Simulation summary

Compound  Space group  System  Functional  Remark  Result
rhombohedral perovskite lanthanum aluminate  -  N–vacancy defect pair (N_{O}–V_{La}), q = +2  r2SCAN  such values missed their lab check  initial-state O 1s binding-energy shift from the perfect crystal (one atom 4.2 Å from the defect's centre) 0.60 eV; initial-state O 1s binding-energy shift from the perfect crystal (one atom 4.3 Å from the defect's centre) 0.48 eV; initial-state O 1s binding-energy shift from the perfect crystal (one atom 4.5 Å from the defect's centre) 0.55 eV
monoclinic hafnium oxide  P2_1/c  In–Nb defect pair (In_{Hf}–Nb_{Hf}), q = 0  r2SCAN  such values missed their lab check  initial-state O 1s binding-energy shift from the perfect crystal (one atom 3.1 Å from the defect's centre, the 3rd highest in value of 3 sorts there) -0.29 eV; initial-state O 1s binding-energy shift from the perfect crystal (one atom 3.1 Å from the defect's centre, the 2nd highest in value of 3 sorts there) -0.10 eV; initial-state O 1s binding-energy shift from the perfect crystal (one atom 3.1 Å from the defect's centre, the highest in value of 3 sorts there) 0.46 eV; initial-state O 1s binding-energy shift from the perfect crystal (one atom 3.3 Å from the defect's centre) 0.32 eV; initial-state O 1s binding-energy shift from the perfect crystal (one atom 3.8 Å from the defect's centre) -0.11 eV; initial-state O 1s binding-energy shift from the perfect crystal (one atom 3.9 Å from the defect's centre) 0.05 eV
HZO  Pc  N–Ta defect pair (N_{O}–Ta_{Hf}), polar orthorhombic polymorph, (001) planes occupied alternately by hafnium and zirconium, defect of net charge +2 at the oxygen position 2.04 to 2.13 Å from 2 Hf and 2.17 Å from 1 Zr  r2SCAN  such values missed their lab check  initial-state O 1s binding-energy shift from the perfect crystal (one atom 1.4 Å from the defect's centre) 2.61 eV; initial-state O 1s binding-energy shift from the perfect crystal (one atom 2.1 Å from the defect's centre) 0.77 eV; initial-state O 1s binding-energy shift from the perfect crystal (one atom 2.2 Å from the defect's centre) 0.40 eV; initial-state O 1s binding-energy shift from the perfect crystal (one atom 2.5 Å from the defect's centre) 0.79 eV; initial-state O 1s binding-energy shift from the perfect crystal (one atom 2.7 Å from the defect's centre) 0.64 eV; initial-state O 1s binding-energy shift from the perfect crystal (one atom 3.0 Å from the defect's centre) 0.69 eV
baddeleyite (zirconia)  -  Cl–vacancy defect pair (Cl_{O}–V_{Zr}), charge state -1, at the O site coordinated by 3 Zr at 2.05–2.16 Å  r2SCAN  such values missed their lab check  initial-state O 1s binding-energy shift from the perfect crystal (one atom 3.2 Å from the defect's centre, the 3rd highest in value of 4 sorts there) 0.03 eV; initial-state O 1s binding-energy shift from the perfect crystal (one atom 3.2 Å from the defect's centre, the 2nd highest in value of 4 sorts there) 0.09 eV; initial-state O 1s binding-energy shift from the perfect crystal (one atom 3.2 Å from the defect's centre, the highest in value of 4 sorts there) 0.15 eV; initial-state O 1s binding-energy shift from the perfect crystal (one atom 3.3 Å from the defect's centre) -0.16 eV; initial-state O 1s binding-energy shift from the perfect crystal (one atom 3.4 Å from the defect's centre) -0.89 eV; initial-state O 1s binding-energy shift from the perfect crystal (one atom 3.5 Å from the defect's centre) -0.10 eV